natrochalcite-type NaH3Co2Mo2O10, N dopant on an O site (next to 1 Mo), 1 in 20 by r2SCAN → total spin magnetic moment of the cell 13 μ_B, highest spin moment of any atom 2.743 μ_B
Ba3ZnN2O (P4/mmm, tetragonal), Si dopant on a N site, 1 in 8 by PBEsol (remark: doubtful: the moment doesn't fit the electron count, so bands are partly filled on this k-mesh) → total spin magnetic moment of the cell 0.599 μ_B, highest spin moment of any atom 0.098 μ_B
Cs2KMoF6 (Fm-3m), neutral Cs interstitial, 30-atom cell by r²SCAN+rVV10 → total spin magnetic moment of the cell 8 μ_B, highest spin moment of any atom 1.940 μ_B
Gd2SnS5 (Pbam, orthorhombic), Hf dopant on a Gd site, 1 in 8 by r2SCAN (remark: doubtful) → total spin magnetic moment of the cell 49.09 μ_B, highest spin moment of any atom 7.021 μ_B
reznitskyite (CaMgVO4F), Y dopant on a Ca site, 1 in 4 by r2SCAN → total spin magnetic moment of the cell 1 μ_B, highest spin moment of any atom 0.742 μ_B
elpasolite-type K2LiFeF6 (Fm-3m), neutral K vacancy, 30-atom cell by PBEsol → total spin magnetic moment of the cell 14 μ_B, highest spin moment of any atom 3.867 μ_B
BaCo2P2O8 (P-3), neutral P vacancy, 39-atom cell by PBEsol → total spin magnetic moment of the cell 23 μ_B, highest spin moment of any atom 2.645 μ_B
sillimanite (Al2SiO5) (Pnma), Pt substituting for Al (6-fold site), 1 in 8 by r2SCAN → total spin magnetic moment of the cell 1 μ_B, highest spin moment of any atom 0.603 μ_B
KC (I41/acd), B substituting for C, 1 in 16 by r²SCAN+D4 → total spin magnetic moment of the cell 1 μ_B, highest spin moment of any atom 0.166 μ_B
Mg2SiO4 (P-3m1), Nb substituting for Mg (site 2 of 2), 1 in 12 by PBEsol+SOC → total spin magnetic moment of the cell 2.999 μ_B, highest spin moment of any atom 2.023 μ_B, highest atom-resolved orbital moment mL in absolute value 0.036 μ_B
In2Ga3AsSb4 (Cm, monoclinic), neutral Ga vacancy (site 3 of 3), 30-atom cell by LDA (remark: doubtful: the moment doesn't fit the electron count, so bands are partly filled on this k-mesh) → total spin magnetic moment of the cell 0.502 μ_B, highest spin moment of any atom 0.048 μ_B
CsTaI6 (C2/c, monoclinic), neutral I vacancy (site 1 of 3), 32-atom cell by r²SCAN+D3(BJ) → total spin magnetic moment of the cell 0.997 μ_B, highest spin moment of any atom 0.658 μ_B
CuI2O6 (P21), F substituting for O (site 3 of 6), 1 in 24 by r2SCAN → total spin magnetic moment of the cell 3 μ_B, highest spin moment of any atom 0.619 μ_B
KNaS (P4/nmm, tetragonal), neutral K vacancy, 24-atom cell by revTPSS → total spin magnetic moment of the cell 1 μ_B, highest spin moment of any atom 0.093 μ_B
silica (I-42d, tetragonal), Pt dopant on a Si site, 1 in 16 by LDA → total spin magnetic moment of the cell 2 μ_B, highest spin moment of any atom 0.930 μ_B
BaCoP2O7 (P-1, triclinic), N dopant on an O site (site 2 of 7), 7.14% N by r2SCAN → total spin magnetic moment of the cell 7 μ_B, highest spin moment of any atom 2.772 μ_B
CsZnAs (P-6m2, hexagonal), neutral Zn vacancy, 36-atom cell by r²SCAN+rVV10 (remark: doubtful: the moment doesn't fit the electron count, so bands are partly filled on this k-mesh) → total spin magnetic moment of the cell 1 μ_B, highest spin moment of any atom 0.117 μ_B
wolframite indium tantalate (P2/c, monoclinic), Ge dopant on an In site, 1 in 4 by r²SCAN+rVV10 → total spin magnetic moment of the cell 1 μ_B, highest spin moment of any atom 0.246 μ_B
zirconium germanate (C2/c, monoclinic), Ir dopant on a Ge site, 1 in 4 by vdW-DF-C09 → total spin magnetic moment of the cell 1 μ_B, highest spin moment of any atom 0.598 μ_B
RbK2TeH (P4/mmm, tetragonal), I dopant on a Te site, 1 in 8 by mBEEF (remark: doubtful) → total spin magnetic moment of the cell 0.500 μ_B, highest spin moment of any atom 0.005 μ_B
CdZn4Se4Te (Cm), neutral Se vacancy (site 1 of 4), 30-atom cell by r2SCAN → total spin magnetic moment of the cell 0.000 μ_B, highest spin moment of any atom 0.000 μ_B
calcium oxide (P6_3/mmc, hexagonal), N dopant on an O site, 1 in 16 by PBEsol → total spin magnetic moment of the cell 1 μ_B, highest spin moment of any atom 0.752 μ_B
Hf3Ge3N8 (C2, monoclinic), Al dopant on a Ge site (site 1 of 2), 1 in 6 by AM05 → total spin magnetic moment of the cell 0.934 μ_B, highest spin moment of any atom 0.114 μ_B
K3AuSn4 (Pmmn, orthorhombic), neutral Sn vacancy (site 2 of 2), 32-atom cell by PBEsol (remark: doubtful: the moment doesn't fit the electron count, so bands are partly filled on this k-mesh) → total spin magnetic moment of the cell 0.659 μ_B, highest spin moment of any atom 0.060 μ_B
hafnium oxide (P4_2/nmc, tetragonal), Cr dopant on a Hf site, 1 in 8 by LDA+U → total spin magnetic moment of the cell 2.001 μ_B, highest spin moment of any atom 2.048 μ_B
In2AlN3 (P3m1, trigonal), neutral In vacancy (site 2 of 4), 36-atom cell by LDA → total spin magnetic moment of the cell 2.996 μ_B, highest spin moment of any atom 0.793 μ_B
PdPbF6 (R-3m, rhombohedral), neutral H at an interstitial site, 32-atom cell by EV93 → total spin magnetic moment of the cell 0.999 μ_B, highest spin moment of any atom 0.638 μ_B
Bi4V2O11 (P-1, triclinic), W dopant on a vanadium site, 1 in 4 by LDA → total spin magnetic moment of the cell 0.998 μ_B
Li5ReO6 (C2/m, monoclinic), Pb dopant on a Li site (site 1 of 3), 1 in 20 by PBEsol → total spin magnetic moment of the cell 1 μ_B, highest spin moment of any atom 0.137 μ_B
Al6As5Sb (C222, orthorhombic), neutral As vacancy (site 2 of 3), 24-atom cell by LDA (remark: doubtful) → total spin magnetic moment of the cell 0.405 μ_B, highest spin moment of any atom 0.133 μ_B
K2H6CoP2O8 (C2/m, monoclinic), N dopant on an O site (2-fold site), 1 in 16 by GAM (remark: doubtful: the moment doesn't fit the electron count, so bands are partly filled on this k-mesh) → total spin magnetic moment of the cell 6.519 μ_B, highest spin moment of any atom 2.727 μ_B
Mg2Cd4HgSe7 (R3m, rhombohedral), neutral Mg vacancy (site 2 of 2), 42-atom cell by r2SCAN (remark: doubtful: the moment doesn't fit the electron count, so bands are partly filled on this k-mesh) → total spin magnetic moment of the cell 1.598 μ_B, highest spin moment of any atom 0.279 μ_B